| Formula | Symmetry | System | Functional | E_vac − EF [eV] |
|---|---|---|---|---|
| TaCuSi(001) surface | Pnma | - | DFT-r2SCAN | 4.49 |
| W₄Tc(312) surface | I4/m | - | DFT-r2SCAN | 4.36 |
| Mn4OsIr2Ga | I-4m2 | (112) surface | DFT-r2SCAN | 4.36 |
| Ca₂MnRuO₆(112) surface | P2₁/c | - | DFT-r2SCAN | 5.01 |
| Y₂Mn₃Ni(01-12) surface | R-3m | - | DFT-r2SCAN | 3.11 |
| Sc₃B₄C(203) surface | C2/m | - | DFT-r2SCAN | 3.72 |
| GdN(100) surface | Fm-3m | - | DFT-r2SCAN | 2.82 |
| AlTiMo₃N₆(11-22) surface | P6₃22 | - | DFT-PBEsol | 4.52 |
| LiCdBi(201) surface | Pnma | - | r²SCAN+rVV10 | 3.76 |
| NbMn₂(10-10) surface | P6₃/mmc | - | DFT-r2SCAN | 4.02 |
| Th₄AuBi₂As(111) surface | P4/mmm | - | r²SCAN+rVV10 | 3.65 |
| FeRu₂B(10-14) surface | P6₃/mmc | - | DFT-r2SCAN | 4.78 |
| CuS₂(001) surface | P-42₁m | - | r²SCAN+rVV10 | 5.14 |
| Co₂Ga₃(01-11) surface | P-3m1 | - | DFT-r2SCAN | 4.45 |
| Cr₃Mn₂(215) surface | I4/mmm | - | r²SCAN+rVV10 | 4.02 |
| Mn8Ge | I4/mmm | (211) surface | DFT-r2SCAN | 3.86 |